PdPtGe (I-4m2), (100) surface, 4.0 Å film by PBEsol => work function Φ 5.0 eV
Ag₂ZnSnS₃Te (P1, triclinic), Bi_Te, 1 of 5 replaced by r2SCAN => a-axis length 5.649 Å, cell length b 5.654 Å, unit-cell edge length c 7.346 Å, mean dopant–neighbour distance over the 4 closest atoms 2.835 Å, ΔV/V (per-atom volumes) 0.004 %
1T-SnSSe, freestanding sheet, 1 ML by rev-vdW-DF2 (remark: doubtful) => ionization potential (IP) 6.5 eV
SnSbAs2 (R3m) by LDA => B0 46 GPa
Nb₂Cr₃Si (P6₃/mmc, hexagonal), neutral V_Nb, 36-atom simulation cell by SCAN+rVV10 => near-Fermi-level density of states (DOS, window half-width ≈ 0.4 eV) 0.653 states/eV per atom
La3BiO (R-3m), N substituting for O, 1 in 9 by MACE-MPA-0 (machine-learned potential) => substitutional energy 2.9 eV
D022 TaPd3 (I4/mmm) by LDA => near-Fermi-level density of states (DOS, window half-width ≈ 0.4 eV) 0.407 states/eV per atom
W₃MoS₄Se₂Te₂ (P3m1, trigonal), neutral V_Mo, 48-atom simulation cell by rVV10 (remark: doubtful: the moment doesn't fit the electron count, so bands are partly filled on this k-mesh) => total spin moment per cell 1.562 μ_B, maximum local spin moment 0.263 μ_B
Y₈O₃N₃ (C222, orthorhombic) by MACE-MPA-0 (machine-learned potential) => aggregate shear-wave velocity VS 3.618 km/s, ΘD (elastic) 466.6 K
CaSn₂Bi₂ (R3̄m, rhombohedral) by PBEsol => average volume per atom 31 Å3/atom
MnFe₃PtNi₃ (Imm2, orthorhombic), (100) surface plane, d_slab = 8.9 Å by r2SCAN => mean NN distance 2.470 Å, film thickness measured between the outermost atomic centers 7.952 Å, minimum distance between any two atoms 2.377 Å
AgBr3 (R-3m), (11-20) surface, 8.4 Å film by r2SCAN => ionization potential (IP) 6.6 eV